Calculated properties

Task: estimate the LAK on r2SCAN geometries result for an O atom (bonded to 1 In and 2 Zn; 3.81 Å from the defect) at interstitial H (charge +1; as a hydroxyl; nearest metals Ga at 2.3 Å, In at 2.7 Å, In at 2.8 Å, Ga at 2.8 Å and In at 3.0 Å) in amorphous InGaZnO4 (remark: such values missed their lab check; a learned potential made the glass).
Answer: oxygen-17 quadrupolar coupling C_Q 4.45 MHz